Calculated properties

compound	functional	remark	log10 of the forward rate constant in s⁻¹ at 200 °C	log10 of the forward rate constant in s⁻¹ at 300 °C	log10 of the forward rate constant in s⁻¹ at 400 °C	300 °C reverse rate constant per site at unit coverages, log10(k/s⁻¹)
the reaction BHF* → BH* + F* on Mo(111)	harmonic transition-state theory on optB88-vdW//rev-vdW-DF2	the same calculation in rev-vdW-DF2 missed its lab check on barriers	9.5	10.1	10.5	5.3
the reaction CH3C(O)O* → CH2C(O)O* + H* on Ru(10-15)	harmonic transition-state theory on r2SCAN+rVV10//rev-vdW-DF2	the same calculation in rev-vdW-DF2 missed its lab check on barriers	3.7	5.1	6.1	5.9